DFT (LDA) predicts that Y2ScSb3 in Immm, orthorhombic (remark: doubtful: it includes the strain energy of another functional's geometry) has a mixing energy relative to YSb and ScSb in the Fm-3m structure of 17.98 meV per atom.